Q: What does PBEsol give for BaRa (Fd$\bar{3}$m, cubic)?
A: The logarithmically averaged phonon energy ħω_log is 4.3 meV and the λ⟨ω²⟩ is 8 meV².

Q: What does PBEsol give for InNbTi$_{2}$ (Fm$\bar{3}$m, cubic)?
A: The logarithmically averaged phonon energy ħω_log is 17.9 meV, the clean-limit London penetration depth is 55 nm, the ξ$_{clean}$ is 1109 nm and the λ⟨ω²⟩ is 179 meV².

Task: estimate the PBEsol result for ε-TiH$_{2}$.
Answer: logarithmically averaged phonon energy ħω_log 19.8 meV and λ⟨ω²⟩ 639 meV²

Q: What does PBEsol give for CuSe$_{2}$ (Pa$\bar{3}$, cubic)?
A: The logarithmically averaged phonon energy ħω_log is 12.3 meV, the clean-limit London penetration depth is 69 nm, the ξ$_{clean}$ is 104 nm, the superconducting gap variation over the Fermi surface is 35 % and the λ⟨ω²⟩ is 148 meV².